Simulation summary

Within PET-OMat-S (machine-learned potential), As2MgRu (space group R3m) is found to have an elastic modulus C11 of 55.70 GPa, an elastic modulus C12 of 95.24 GPa, an elastic modulus C13 of 59.01 GPa, an elastic modulus C33 of 72.97 GPa and an elastic modulus C44 of -87.96 GPa.